{"formula": "hexagonal MgTi2C", "sg": "P6_3/mmc, No. 194", "xc": "sX-LDA", "density of states within about 0.2 eV of the Fermi energy [states/eV per atom]": 0.547}
{"formula": "cubic niobium monocarbide", "case": "+5.4% shear deformation between [110] and [001]", "xc": "r²SCAN", "density of states within about 0.2 eV of the Fermi energy [states/eV per atom]": 0.355, "Fermi velocity averaged over the Fermi surface [10⁵ m/s]": 8.247, "total energy per atom referenced to zero strain [meV/atom]": 18.31, "τ [GPa]": 9.794}
{"formula": "trigonal Co2AlGe2", "sg": "P-3m1, No. 164", "case": "(0001) plane strained biaxially by -2%", "xc": "GGA-PBEsol", "density of states within about 0.2 eV of the Fermi energy [states/eV per atom]": 0.356, "total energy per atom referenced to zero strain [meV/atom]": 9.269, "average of the two in-plane principal stresses (tension taken as positive) [GPa]": -5.684}
{"formula": "orthorhombic V2Pd", "sg": "Fmmm, No. 69", "xc": "r2SCAN+SOC", "density of states within about 0.2 eV of the Fermi energy [states/eV per atom]": 0.990, "Fermi velocity averaged over the Fermi surface [10⁵ m/s]": 3.297}